[PBEsol ΔSCF on r2SCAN+rVV10 geometries] clean surface of InGaZnO₄ in the amorphous phase, surface In atom (bonded to 4 O, and to F of the adsorbate; 4.1 Å below the adsorbate-free surface's top heavy atom) beside reacted HF (split into F (on In and Zn) and H (on O)), at a coverage of 0.86/nm² (remark: its lab check passed, but had no case like this; one small patch, and a learned potential made the glass; other products may be lower): In 3d5/2 BE shift from the substrate signal = 0.33 eV
[r2SCAN ΔSCF on r2SCAN+rVV10 geometries] clean (110)-oriented InP surface, surface In atom (bonded to 3 P, and to O of the adsorbate; 0.5 Å below the adsorbate-free surface's top heavy atom) beside intact adsorbed acetic acid, at a coverage of 0.68/nm² (remark: its lab check passed, but had no case like this): In 3d5/2 BE shift from the substrate signal = 0.10 eV, ΔBE_initial(In 3d5/2) vs. substrate peak = -0.18 eV, core-hole screening contribution to the In 3d5/2 BE shift relative to the substrate signal = 0.28 eV
[HSE06 ΔSCF on r2SCAN+rVV10 geometries] fluorinated bixbyite In₂O₃(111) slab with 10.1 F atoms per nm² of surface, surface In atom (bonded to 2 F and 4 O; 2.1 Å below the surface's top heavy atom; one of 7 alike) (remark: its lab check passed, but had no case like this; one of several forms of this termination): In 3d5/2 BE shift from the substrate signal = 0.66 eV